Calculations on a Ga atom (bonded to 4 O; 3.63 Å from the defect) at interstitial H (charge +1; as a hydroxyl; nearest metals Ga at 2.5 Å, Ga at 2.5 Å, In at 2.7 Å, In at 2.7 Å and In at 3.0 Å) in amorphous InGaZnO4 generated with a cooling rate of 3 K/ps with HSE06 on r²SCAN geometries (remark: such values missed their lab check; a learned potential made the glass) yield a ⁷¹Ga NMR quadrupolar coupling parameter C_Q of 15.7 MHz.